triclinic EuGeS₃ [P-1] by r2SCAN+rVV10 => net magnetic moment μ 1.40 μB/atom
Hf10FeSb5 [I422] by r²SCAN => net magnetic moment μ 0.00 μB/atom
monoclinic HgPuV₂O₈ [C2/m] by r²SCAN => net magnetic moment μ 0.33 μB/atom
rhombohedral TlEuS₂ [R-3m] by r2SCAN+rVV10 => net magnetic moment μ 0.00 μB/atom
monoclinic TiFe₂Pt₈ [C2/m] by r²SCAN => net magnetic moment μ 0.71 μB/atom
Ba2LaFeO6 [Fm-3m] by r2SCAN+U => net magnetic moment μ 0.00 μB/atom
monoclinic CsCu₃MnSe₄ [P2₁/m] by r²SCAN => net magnetic moment μ 0.33 μB/atom
orthorhombic CsUTiSe₅ [Pmma] by r2SCAN+rVV10 => net magnetic moment μ 0.25 μB/atom
orthorhombic CuOsF₇ [Imma] by r²SCAN => net magnetic moment μ 0.00 μB/atom
CaTaVIr2 [I-4m2] by r²SCAN => net magnetic moment μ 0.00 μB/atom
trigonal PdPt₃Cu₂ [P-3m1] by r²SCAN => net magnetic moment μ 0.09 μB/atom
Fe3AuAl4 [P4/mmm] by r²SCAN => net magnetic moment μ 0.23 μB/atom
TaFeB [Pmma] by r²SCAN => net magnetic moment μ 0.00 μB/atom
monoclinic Cu₂AuBr₈ [C2/m] by r2SCAN+U+rVV10 => net magnetic moment μ 0.09 μB/atom
triclinic CsBiCuF₆ [P1] by r2SCAN+U => net magnetic moment μ 0.11 μB/atom
VCrIr3 [P-1] by r²SCAN => net magnetic moment μ 0.00 μB/atom
tetragonal Tl₂Ba₃SrCu₂HgO₁₀ [I4mm] by r2SCAN+U => net magnetic moment μ 0.00 μB/atom
orthorhombic CrCoAs₂ [Pmn2₁] by r²SCAN => net magnetic moment μ 0.84 μB/atom
monoclinic Cs₂NpO₂Br₄ [C2/m] by r2SCAN+U => net magnetic moment μ 0.11 μB/atom
Fe3Co5 [R-3m] by r²SCAN => net magnetic moment μ 2.27 μB/atom
tetragonal Ti₄Fe [I4/m] by r²SCAN => net magnetic moment μ 0.14 μB/atom
C16H12Br2CuN8 [P-1] by r2SCAN+rVV10 => net magnetic moment μ 0.03 μB/atom
hexagonal Sc₂Fe₃Rh [P6₃/mmc] by r²SCAN => net magnetic moment μ 1.07 μB/atom
triclinic TlCd₂MnBr₈ [P-1] by r2SCAN+U+rVV10 => net magnetic moment μ 0.33 μB/atom